According to r2SCAN+rVV10, the (100) facet of MgSnI4 (P2/c) has a depth of the conduction band minimum below the vacuum level in semilocal DFT of 3.25 eV and an ionisation energy I at the semilocal level of 5.76 eV.